First-principles data

DFT-LDA predicts that Se₄SnV (C2/m, monoclinic) has a net moment of 0.06 μB/atom.
r2SCAN meta-GGA gives selenium substituting for iodine (Se_I) in Ca₂IP (R-3m, rhombohedral) (with 14.3% selenium) a lattice constant a of 4.274 Å, a lattice constant c of 22.01 Å, a mean distance from the doped site to its 6 nearest neighbours of 3.138 Å and a change in volume per atom of -2.765 %.
PBE+D3(BJ) predicts that AsBrCuZn (R3m, rhombohedral) (remark: without LO-TO splitting) has a top optical phonon of 263 cm-1.
DFT-LDA gives the neutral silicon vacancy (V_Si) (site 2 of 5) in Si₅Sn (P3m1, trigonal) (tin-rich, 24 atoms/cell) (remark: doubtful: it includes the strain energy of another functional's geometry) a defect formation energy of 3.20 eV.
GFN1-xTB (tight binding) predicts that phosphorus substituting for sulfur (P_S) in a sheet of PtSSe (1 in every 12 substituted) has a theoretical widest gap near the Fermi level of 0.704 eV and a theoretical gap between filled and empty levels of 0.000 eV.
HSE06 hybrid DFT gives a N₃Sc₂Y(010) slab (Immm, orthorhombic) (4.7 Å thick layer) an electron affinity of 2.06 eV.
DFT (PBE) predicts that ordered W₀.₅Mo₀.₅GeSi (Amm2, orthorhombic) has a density of states within about 0.4 eV of the Fermi level of 0.203 states/eV per atom.
DFT (PBE) predicts that a film with its surfaces parallel to the (110) planes of indium arsenide (film thickness ~13 Å) has an ionization energy of 4.85 eV.